DFT results

MgNa₂O₇V₂ (space group P-42₁m, #113)
functional: PBE+U
magnetic moment: 0.00 μB per atom